Simulation summary

At the HSE level, a S(C)-O(i) pair in 4H-SiC (4H polytype, charge +1, spin 1/2, on the quasi-cubic site of C, about C1 symmetry, nucleus: Si with 1 O at 1.78 Å and 4 C at 1.90 to 1.95 Å, 1.9 Å from the atom with the most spin) (remark: this charge is never the stable one; the isotropic part lacks core polarization) shows a weakest principal silicon-29 hyperfine coupling of 17.6 MHz, a median-magnitude eigenvalue of A(²⁹Si) of 18.9 MHz and a largest-magnitude principal value of the ²⁹Si hyperfine tensor of 19.6 MHz.